{"formula": "MoOCl₄* → MoOCl₃* + Cl* on Mo(110) precovered with 10.7 O/nm²", "case": "1.12 nm² cell", "xc": "optB88-vdW//rev-vdW-DF2", "remark": "the same calculation in rev-vdW-DF2 missed its lab check on clean surfaces' barriers; the layer rearranges into a higher form than its reference, and a lower one may exist; an adsorbed state may be short-lived; it may split as it lands; a ligand has nearly left the adsorbed molecule; the layer has a lower arrangement that the search missed; the barrier may be far too high, as the path may not begin at the reactant's lowest pose; a lower path, on which other bonds change too, may exist", "reverse activation barrier from the separately adsorbed products [eV]": 1.93}